Calculated properties

Crystal	Case	Theory	Remark	Result
H-passivated Si(001)-(2×1) with nonrebonded SB step edges	reaction SnCl4(g) + H* → SnCl3* + HCl(g) (exchange with a surface group; the two bonds swap partners) at a surface Si atom at a step's edge, 4.73 nm² cell	transition-state theory on rev-vdW-DF2//r²SCAN+rVV10	not checked against measurements	base-10 logarithm of the per-site rate (s⁻¹, per free site) of barrier crossing from the gas at 1 Torr and 400 °C -6.5; base-10 logarithm of the per-site rate (s⁻¹, per free site) of barrier crossing from the gas at 1 Torr and 600 °C -4.4; base-10 logarithm of the per-site rate (s⁻¹, per free site) of barrier crossing from the gas at 1 Torr and 800 °C -3.1; base-10 logarithm of the per-site rate (s⁻¹, per free site) of barrier crossing from the gas at 1 Torr and 1000 °C -2.1; log10 of the surface reaction rate constant in s⁻¹, starting from the adsorbed state, at 400 °C 2.4; log10 of the surface reaction rate constant in s⁻¹, starting from the adsorbed state, at 600 °C 4.9
hydroxylated (101) surface of α-cristobalite SiO2, 4.9 OH nm⁻², all single silanols	reaction O-SiMe2(NMe2)* + H2O → O-SiMe(NMe2)(OH)* + CH4 (co-reactant's ligand exchange; following O-H* + SiMe2(NMe2)2 → O-SiMe2(NMe2)* + HNMe2; the grafted Si is bonded to one O of the surface), 1.63 nm² cell	transition-state theory on RPBE//r²SCAN+rVV10	r2SCAN+rVV10 missed its lab check on barriers; a higher saddle may lie on the way	base-10 logarithm of the per-site rate (s⁻¹, per free site) of barrier crossing from the gas at 1 Torr and 100 °C -25.6; base-10 logarithm of the per-site rate (s⁻¹, per free site) of barrier crossing from the gas at 1 Torr and 200 °C -19.8; base-10 logarithm of the per-site rate (s⁻¹, per free site) of barrier crossing from the gas at 1 Torr and 300 °C -16.0; base-10 logarithm of the per-site rate (s⁻¹, per free site) of barrier crossing from the gas at 1 Torr and 400 °C -13.3; log10 of the surface reaction rate constant in s⁻¹, starting from the adsorbed state, at 100 °C -18.7; log10 of the surface reaction rate constant in s⁻¹, starting from the adsorbed state, at 200 °C -12.1
Cl-terminated Si0.5Ge0.5(100)-(2×1) surface with one Cl per dimer atom	etch step Cl2(g) → 2 Cl (together on the site's own Si), with the surface's Ge-Si (the named bond) and Si-Cl parted (the first reaction of Cl2 near the Si-Ge back bond of (*Ge)(*Si)SiCl2; once the site has reacted with 1 Cl2), 1.22 nm² cell	transition-state theory on HSE06-D3(BJ)//r²SCAN+rVV10	r2SCAN+rVV10 missed its lab check on barriers; a higher saddle may lie on the way; another bond may react more easily; includes the strain of a crowded layer; one random arrangement of the alloy	log10 of the rate per empty site in s⁻¹ for gas-phase reactant at 1 Torr crossing the barrier at 25 °C -9.7; log10 of the rate per empty site in s⁻¹ for gas-phase reactant at 1 Torr crossing the barrier at 250 °C -4.5; log10 of the rate per empty site in s⁻¹ for gas-phase reactant at 1 Torr crossing the barrier at 600 °C -1.6; log10 of the surface reaction rate constant in s⁻¹ at 25 °C, from the adsorbed state -3.5; log10 of the surface reaction rate constant in s⁻¹ at 250 °C, from the adsorbed state 3.0